First-principles data

one-shot HSE06 on r2SCAN+rVV10 orbitals and geometries gives a freestanding ($\bar{1}$11)-oriented monoclinic Hf$_{0.5}$Zr$_{0.5}$O$_2$ (P21/c) thin film with a thickness of 6 cation layers (Hf and Zr in alternate planes, with 2 H2O taken up on each face, doped with 1 La for Hf and 1 interstitial H per 44 Å² cell, dopants in the outermost cation layer at the face with the higher vacuum level before doping) (remark: not checked against measurements) a solution energy (taking up hexagonal La2O3 and H2O and giving off monoclinic HfO2) of -0.571 eV per La.
PBEsol on r2SCAN+rVV10 geometries predicts that a free-standing (101) film of 6 cation layers cut from tetragonal (P42/nmc) ZrO2 (indexed on a 3.6 × 3.6 × 5.2 Å cell, with 2 H2O taken up on each face, doped with 2 La for Zr and 1 O vacancy per 45 Å² cell, dopants in the outermost cation layer) (remark: not checked against measurements; includes a lasting rearrangement of the host) has a solution energy (taking up hexagonal La2O3 and giving off monoclinic ZrO2) of -0.703 eV per La.
r2SCAN+rVV10 predicts that a substrate-free ultrathin film of anatase-type TiO$_2$ (parent space group I41/amd, (101) orientation, 6 cation layers) (p(2×1), clean surfaces, 1 substitutional La at Ti sites with 1 F at O sites per 39 Å² cell, dopants in the second cation layer from the surface) (remark: not checked against measurements) has a solution energy (taking up hexagonal La2O3 and HF and giving off rutile TiO2 and H2O) of 0.698 eV per La and a change on doping in the vacuum-level step (face near the dopants minus far face) of -0.65 eV.
r2SCAN+rVV10 gives the 6-cation-layer free-standing (10$\bar{1}$0) slab of hexagonal wurtzite AlN (P63mc) (1 La (on Al) per 92 Å² 3×2 cell, clean faces, dopants in the first cation layer) (remark: not checked against measurements) a solution energy (taking up rock-salt LaN and giving off wurtzite AlN) of -1.291 eV per La and a change on doping in the vacuum-level step (face near the dopants minus far face) of -1.10 eV.
LDA on r2SCAN+rVV10 geometries gives an unsupported (0001) slab of corundum-type α-Al$_2$O$_3$ (space group R$\bar{3}$c) containing 7 cation layers (1 substitutional La on Al sites per 78 Å² cell, cation layer 2, no adsorbates, 2×2 in-plane supercell, hkl relative to a 4.8 Å × 4.8 Å × 13.0 Å cell) (remark: not checked against measurements) a solution energy (taking up hexagonal La2O3 and giving off corundum) of 3.071 eV per La and a change on doping in the vacuum-level step (face near the dopants minus far face) of -0.99 eV.
r2SCAN+rVV10 predicts that a freestanding (111)-oriented HfO$_2$ thin film 6 cation layers thick, cut from the ferroelectric orthorhombic Pca2_1 phase (polar c axis, 1×2 cell, 2 OH⁻ on the P+ face and 2 H⁺ on the P− face, 2 La_Hf + 1 V_O per 90 Å² cell, La in the outermost cation layer of the P− face) (remark: not checked against measurements; includes a lasting rearrangement of the host) has a solution energy (taking up hexagonal La2O3 and giving off monoclinic HfO2) of -1.065 eV per La.